DFT results

According to PBEsol on HSE06 geometries, the point defect Ni_Si in diamond cubic Si (charge -1, spin 1/2, about Cs symmetry, nucleus: Ni with 4 Si at 2.23 to 2.27 Å, part of the defect and with the most spin) (remark: not the lowest state that a search found; the ground state is unsure) has a net spin on the atom (in its Voronoi cell) of 0.284 electrons.